Calculated properties

Pmc21 InGaN2(100) [wurtzite (11-20)] on Pm-3m CsBr(110) was studied in r²SCAN+rVV10, where its work of separation equals 0.458 J/m², its shortest distance across equals 2.93 Å and its interface dipole equals 1.10 eV.
Within r²SCAN+rVV10, cubic Mo3Ga(100) on top of cubic TaN(100) is found to have a work of separation of 3.27 J/m², a shortest distance across of 2.18 Å and a contact potential of 0.803 eV.
WSeS on PtTeS was studied in r²SCAN+rVV10 with HSE06 band edges (remark: this method failed a lab check: barrier for holes), where its hole barrier from the lower sheet into the upper equals -0.518 eV.
R-3m CdCN2(01-12) on C2/c BiVO4(010) was studied in r²SCAN+rVV10 with HSE06 band edges, where its valence offset (film less substrate) equals 1.41 eV and its conduction offset (film less substrate) equals 1.87 eV.
Within r²SCAN+rVV10, I4/mcm CuAl2(101) on Pna21 ZnCl2(100) (remark: this method failed a lab check: work of separation) is found to have a work of separation of 0.885 J/m².
Within r²SCAN+rVV10, fcc Cu(100) on top of rhombohedral RbTmO2(10-14), lattice match 3 (remark: this method failed a lab check: work of separation) is found to have a work of separation of 0.898 J/m².
Within r²SCAN+rVV10 with HSE06 band edges, the monoclinic Pb2O3(100)/cubic Ge(110) heterojunction is found to have a valence offset (film less substrate) of -1.23 eV and a conduction offset (film less substrate) of 0.0822 eV.
tetragonal AlInP2(112) [zincblende (110)] on top of tetragonal CuInS2(110), lattice match 2 was studied in r²SCAN+rVV10, where its work of separation equals 1.66 J/m², its shortest distance across equals 2.24 Å and its interface dipole equals -0.0979 eV.
the amorphous SiO2/HfO2 interface modified by an oxide layer of 75 at.% Ba and 25 at.% Nd on a cation basis was studied in DFT-r2SCAN (remark: a learned potential made the glass), where its threshold shift equals -1.10 V, its added thickness equals 3.04 Å and its energy per cation from its crystalline oxide equals -1.17 eV.
Within r²SCAN+rVV10, Pnma CoB(110) on Pa-3 MgTe2(110) (remark: this method failed a lab check: work of separation) is found to have a work of separation of 1.71 J/m².
C15 MgCu2(110) on top of cubic BeS(110) was studied in r²SCAN+rVV10, where its shortest distance across equals 2.21 Å and its interface dipole equals -0.523 eV.
monolayer TeO2 stacked on monolayer WSeTe was studied in r²SCAN+rVV10, where its binding energy equals 16.2 meV/Å², its spacing equals 3.34 Å and its interface dipole equals -0.0213 eV.
Fm-3m Ag(110) on C2/c LaNbO4(010) was studied in r²SCAN+rVV10, where its shortest distance across equals 2.34 Å and its interface dipole equals 0.628 eV.
SnSb2Te4 on Bi2Te3 was studied in HSE06 with r²SCAN's spin-orbit shift (remark: unreliable, as it has next to no gap), where its computed upper sheet's gap equals 0.585 eV.
monolayer BiTeI stacked on monolayer BiClTe was studied in r²SCAN+rVV10, where its binding energy equals 10.6 meV/Å², its spacing equals 3.72 Å and its interface dipole equals -0.00185 eV.
Within r²SCAN+rVV10 with HSE06 band edges, the rock-salt MgO(100)/cubic MgRh2O4(100) heterojunction is found to have a valence offset (film less substrate) of -0.541 eV and a conduction offset (film less substrate) of 3.03 eV.
Fd-3m SrPd2(111) on P63/mmc MoSe2(0001) was studied in r²SCAN+rVV10 with HSE06 band edges (remark: this method failed a lab check: a barrier's change between two metals on one substrate), where its electron barrier equals 0.348 eV and its hole barrier equals 1.05 eV.
Within r²SCAN+rVV10, WS2 on MoSTe is found to have a binding energy of 18.2 meV/Å², a spacing of 3.69 Å and an interface dipole of 0.0999 eV.
SrGeS3 in P21/c was studied in HSE06 with spin-orbit coupling where it matters, at 300 K, where its density-of-states mass of the electrons in HSE06 equals 1.73 mₑ.
bilayer Bi2Se3 was studied in r²SCAN+rVV10, where its normal stiffness equals 39.1 GPa/nm, its shear stiffness equals 17.7 GPa/nm and its gap between the layers' outermost nuclei equals 2.81 Å.
Cu(111) on a Sr-ended SrZrO3(101) (orthorhombic perovskite structure) substrate was studied in r²SCAN+rVV10 with HSE06 band edges, where its electron barrier equals 1.87 eV.
fcc Pt(111) on top of rhombohedral Bi(01-12) was studied in r²SCAN+rVV10, where its work of separation equals 2.34 J/m², its shortest distance across equals 2.70 Å and its contact potential equals 1.85 eV.
P63/mmc Ti(10-10) on R-3c CaCO3(10-14), fit 3 was studied in r²SCAN+rVV10, where its shortest distance across equals 2.05 Å and its interface dipole equals 1.54 eV.
La0.5Bi0.5Al0.75Sc0.25O3/LaGaO3 on LaGaO3(001) was studied in a dielectric-dependent hybrid + SOC, where its hole barrier from the first layer into the second equals 0.443 eV, its computed first layer's gap equals 4.20 eV and its computed second layer's gap equals 5.82 eV.